Calculated properties

methylated amorphous SiO2 (a model of SiOCH), with 2.8 Si-CH3 and 1.4 OH per nm², carrying the product of O-H* + RuCp2 → O-Ru(C5H5)* + CpH, reaction Ru(C5H5)* + H2 → RuH* + CpH, 1.45 nm² supercell | r2SCAN+rVV10 (remark: its electronic state is in doubt; one patch of a glass that a learned potential made; the slab may have a lower form) | Bader charge of the reacting Ru atom at the transition state 0.84 e